DFT results

Within GGA-PBEsol, CdZnGeO$_{4}$ [Imma, #74] (+1% equibiaxial strain in (010)) is found to have a mean electron mass of 0.19 m_e. LiMnHf$_{2}$F$_{11}$ [Cm, #8] was studied in PBE+U, where its volume equals 14.2 Å³/atom.